Computed values

Sc<sub>2</sub>Fe<sub>3</sub>Si<sub>5</sub> (space group P4/mnc, tetragonal), (1 1 0) face, Fe termination above Si by r²SCAN => work function 4.05 eV
Ti<sub>7</sub>TaC<sub>8</sub> (space group Fm-3m, cubic), (1 0 0) face, Ti<sub>3</sub>TaC<sub>4</sub> termination above Ti<sub>4</sub>C<sub>4</sub> by r²SCAN => work function 4.16 eV
Ruddlesden-Popper Sr<sub>2</sub>CoO<sub>4</sub>, (1 0 1) face, a half layer of O termination above Sr by r²SCAN => work function 3.06 eV
Sc<sub>4</sub>Zn<sub>2</sub>InGa (space group R-3m, rhombohedral), (0001) face, Zn termination above Sc by r²SCAN => work function 4.28 eV
B2 ScPt (space group Pm-3m), (100) surface, ending in half a plane of Pt over Sc by r²SCAN => work function 4.32 eV
Rh2MnSb (space group I4/mmm), (001) surface, ending in half a plane of MnSb over 2 Rh by r²SCAN => work function 4.12 eV
Ho<sub>4</sub>NiGa<sub>12</sub> (space group Im-3m, cubic), (1 1 0) face, a half layer of Ga termination above Ho<sub>2</sub>Ga<sub>2</sub> by r²SCAN => work function 4.00 eV
CaVO3 (space group C2/m), (11-1) surface, ending in CaO over O by r²SCAN => work function 2.90 eV
ScV<sub>2</sub>Al<sub>20</sub> (space group Fd-3m, cubic), (1 0 0) face, Sc (out of ScAl<sub>4</sub>) termination above 4 Al by r²SCAN => work function 4.02 eV
Nb2P5 (space group Pnma), (100) surface, ending in P over P by r²SCAN => work function 4.51 eV
Sc<sub>3</sub>Zn<sub>5</sub> (space group I4/mmm, tetragonal), (1 0 1) face, Zn termination above Sc by r²SCAN => work function 3.36 eV
La2MgCo (space group C2/m), (100) surface, ending in Mg over Mg by r²SCAN => work function 3.44 eV
CaNi<sub>3</sub> (space group R-3m, rhombohedral), (10-11) face, a half layer of Ca termination above Ni by r²SCAN => work function 2.87 eV
Y<sub>6</sub>Se<sub>5</sub> (space group C2/m, monoclinic), (0 0 1) face, a half layer of Se termination above 3 Y by r2SCAN+rVV10 => work function 4.18 eV
YScAl<sub>2</sub> (space group P4/mmm, tetragonal), (0 0 1) face, Y termination above Al by r²SCAN => work function 3.50 eV
Er5Au2Bi (space group I4/mcm), (101) surface, ending in Au over Er by r²SCAN => work function 3.48 eV